Q: What does PET-MAD-S 1.6 (machine-learned potential) give for tetragonal In3PSb2 [I-4m2] (biaxially strained by +1% in the (001) plane)?
A: The total energy per atom referenced to zero strain is 1.255 meV per atom and the mean biaxial stress (tension positive) is 0.632 GPa.

Q: What does PBE+D3(BJ) give for wurtzite indium monoantimonide ((11-20) biaxial strain, ε_∥ = +1%, ε_⊥ = 0)?
A: The total energy per atom referenced to zero strain is 1.927 meV per atom and the mean biaxial stress (tension positive) is 0.923 GPa.

Q: What does PET-OMat-S (machine-learned potential) give for tetragonal ZrTaCoSi2 [I-4m2] ((001) biaxial strain, ε_∥ = -3%, ε_⊥ = 0)?
A: The total energy per atom referenced to zero strain is 35.69 meV per atom and the mean biaxial stress (tension positive) is -13.14 GPa.

Task: estimate the EAM (force field) result for orthorhombic CoPt2Ni [Cmmm] (biaxially strained by -1% in the (010) plane).
Answer: total energy per atom referenced to zero strain 1.276 meV per atom and mean biaxial stress (tension positive) -1.615 GPa

Q: What does CHGNet 0.3.0+D3(BJ) (machine-learned potential) give for rhombohedral Cd2Zn3S3Te2 [R3m] (biaxially strained by +0.5% in the (11-20) plane)?
A: The total energy per atom referenced to zero strain is 0.127 meV per atom and the mean biaxial stress (tension positive) is 0.200 GPa.

Q: What does PET-OMat-S (machine-learned potential) give for rhombohedral TiBiFe2O6 [R3] (under uniaxial strain of +1.6% in the [1-100] direction) (remark: not the ground state)?
A: The total energy per atom referenced to zero strain is 1.347 meV per atom and the uniaxial stress (tension positive) is 2.286 GPa.

Q: What does GFN1-xTB (tight binding) give for trigonal Ge7Si5 [P3m1] (biaxially strained by +3% in the (10-10) plane)?
A: The total energy per atom referenced to zero strain is 17.54 meV per atom and the mean biaxial stress (tension positive) is 3.851 GPa.

Q: What does SevenNet-l3i5 (machine-learned potential) give for tetragonal SmPtSi3 [I4mm] ((001) biaxial strain, ε_∥ = -1.5%, ε_⊥ = 0)?
A: The total energy per atom referenced to zero strain is 6.005 meV per atom and the mean biaxial stress (tension positive) is -3.710 GPa.

Q: What does PBE+D4 give for anti-K2NiF4-type Ca4Sb2O (biaxially strained by -2% in the (001) plane)?
A: The total energy per atom referenced to zero strain is 7.788 meV per atom and the mean biaxial stress (tension positive) is -2.607 GPa.

Task: estimate the r2SCAN result for La2TaNbO8 [C2] (-0.75% biaxial strain in the (100) plane).
Answer: total energy per atom referenced to zero strain 1.067 meV per atom and mean biaxial stress (tension positive) -1.419 GPa

Task: estimate the PBE result for orthorhombic NiAuSn8 [C222] (biaxially strained by +3% in the (001) plane) (remark: doubtful).
Answer: total energy per atom referenced to zero strain 12.57 meV per atom

Task: estimate the PET-OMAD-S (machine-learned potential) result for ZrNb2MoN4 [P-3m1] (+2% biaxial strain in the (11-20) plane).
Answer: total energy per atom referenced to zero strain 16.14 meV per atom and mean biaxial stress (tension positive) 11.77 GPa

Task: estimate the Tersoff (force field) result for gallium mononitride (+3.6% [0001]/[11-20] shear strain).
Answer: total energy per atom referenced to zero strain 3.779 meV per atom and σ_shear 2.999 GPa

Q: What does PBE give for LiAlW2O8 [P2] (-2.25% biaxial strain in the (100) plane, other dimensions held)?
A: The total energy per atom referenced to zero strain is 12.85 meV per atom and the mean biaxial stress (tension positive) is -8.520 GPa.

Task: estimate the PBEsol result for monoclinic HfTi2N3 [C2/m] (biaxially strained by +3% in the (001) plane) (remark: doubtful).
Answer: total energy per atom referenced to zero strain 29.38 meV per atom

Task: estimate the PET-MAD-S 1.6 (machine-learned potential) result for orthorhombic HfZrTiN3 [Imm2] (biaxially strained by -1.6% in the (001) plane).
Answer: total energy per atom referenced to zero strain 8.201 meV per atom and mean biaxial stress (tension positive) -7.502 GPa

Q: What does PBE+D3(BJ) give for monoclinic In6Te3Se2S [Cm] (+2.25% [010]/[001] shear strain)?
A: The total energy per atom referenced to zero strain is 0.435 meV per atom and the σ_shear is 0.197 GPa.

Q: What does CHGNet 0.3.0+D3(BJ) (machine-learned potential) give for tetragonal Sr2HfTiO6 [P4/mmm] (under uniaxial strain of +3% in the [100] direction)?
A: The total energy per atom referenced to zero strain is 7.408 meV per atom and the uniaxial stress (tension positive) is 6.060 GPa.

Q: What does PBEsol give for orthorhombic InAlPAs [Pmm2] (under uniaxial strain of +1% in the [001] direction)?
A: The total energy per atom referenced to zero strain is 0.454 meV per atom and the uniaxial stress (tension positive) is 0.625 GPa.

Task: estimate the PBE result for monoclinic MgCd3Zn2O6 [Cm] ((001) biaxial strain, ε_∥ = +1.6%, ε_⊥ = 0) (remark: doubtful).
Answer: total energy per atom referenced to zero strain 5.244 meV per atom

Q: What does MACE-MPA-0 (machine-learned potential) give for tetragonal WMoO6 [P4mm] (biaxially strained by +2% in the (001) plane)?
A: The total energy per atom referenced to zero strain is 13.85 meV per atom and the mean biaxial stress (tension positive) is 7.609 GPa.

Q: What does MACE-MPA-0 (machine-learned potential) give for monoclinic PdNi3Ge2Si2 [Pm] (biaxially strained by -1% in the (001) plane)?
A: The total energy per atom referenced to zero strain is 1.664 meV per atom and the mean biaxial stress (tension positive) is -2.003 GPa.

Q: What does PET-OMat-S (machine-learned potential) give for rhombohedral ZnNi3O4 [R-3m] (biaxially strained by +1% in the (0001) plane)?
A: The total energy per atom referenced to zero strain is 1.880 meV per atom and the mean biaxial stress (tension positive) is 3.108 GPa.

Task: estimate the PET-OMat-S (machine-learned potential) result for InGa4YN6 [P3m1] (-1.5% biaxial strain in the (0001) plane, other dimensions held).
Answer: total energy per atom referenced to zero strain 6.282 meV per atom and mean biaxial stress (tension positive) -5.112 GPa

Q: What does PBEsol give for rutile ZnF2 [P42/mnm] (+1.6% uniaxial strain along [100])?
A: The total energy per atom referenced to zero strain is 0.364 meV per atom and the uniaxial stress (tension positive) is 0.743 GPa.

Task: estimate the PET-OMat-S+D3(BJ) (machine-learned potential) result for CaF2 [Fm-3m] (+1.2% biaxial strain in the (001) plane).
Answer: total energy per atom referenced to zero strain 2.174 meV per atom and mean biaxial stress (tension positive) 2.090 GPa

Task: estimate the PET-OMAD-S (machine-learned potential) result for gamma-Nb4N3 (biaxially strained by -2.4% in the (001) plane).
Answer: total energy per atom referenced to zero strain 27.88 meV per atom and mean biaxial stress (tension positive) -16.93 GPa

Q: What does PET-OMat-S (machine-learned potential) give for orthorhombic NbMo3 [Cmmm] (under uniaxial strain of -2% in the [010] direction)?
A: The total energy per atom referenced to zero strain is 4.722 meV per atom and the uniaxial stress (tension positive) is -4.654 GPa.

Task: estimate the PBEsol result for trigonal CsAg3O2 [P-3m1] (biaxially strained by +1.6% in the (0001) plane).
Answer: total energy per atom referenced to zero strain 1.650 meV per atom and mean biaxial stress (tension positive) 0.721 GPa

Task: estimate the PET-OMat-S (machine-learned potential) result for rhombohedral Sb [R-3m] (-2.25% biaxial strain in the (10-10) plane, other dimensions held).
Answer: total energy per atom referenced to zero strain 8.327 meV per atom and mean biaxial stress (tension positive) -2.031 GPa

Q: What does MACE-MPA-0 (machine-learned potential) give for monoclinic Cd6Se5Te [Cm] (biaxially strained by +2.25% in the (010) plane)?
A: The total energy per atom referenced to zero strain is 5.826 meV per atom and the mean biaxial stress (tension positive) is 1.335 GPa.

Task: estimate the r2SCAN+rVV10 result for gamma-germanium(II) telluride ((001) biaxial strain, ε_∥ = +2%, ε_⊥ = 0).
Answer: total energy per atom referenced to zero strain 4.260 meV per atom and mean biaxial stress (tension positive) 1.334 GPa